Computed values

Task: estimate the DFT-HSE06 result for zinc-blende CdS (at a pressure of 2 GPa).
Answer: calculated minimum direct band gap 2.268 eV
In experiments on CdS (sphalerite, F-43m) at ambient pressure, the band gap is 2.42 eV (298 K).

Task: estimate the DFT-PBEsol result for 1T-TaSe<sub>2</sub> ((0001)-plane biaxial strain: +1%).
Answer: average DOS within approximately ±0.2 eV of the Fermi level 0.533 states/eV per atom and ⟨v<sub>F</sub>⟩ 5.124 10⁵ m/s

Task: estimate the rigid-ion Morse (force field) result for ZrO<sub>2</sub> in #137 (at a pressure of 2.5 GPa) (remark: doubtful: this method may have relaxed the cell to another structure than the given one).
Answer: minimum optical phonon frequency ω<sub>min</sub> at the Γ point (imaginary modes negative) 447.0 cm^-1

Task: estimate the PBE+D3 result for CaGa2P2 in P63/mmc (remark: doubtful: the gap is so narrow that the bands may be crossed or inverted).
Answer: calculated electronic band gap 0.11 eV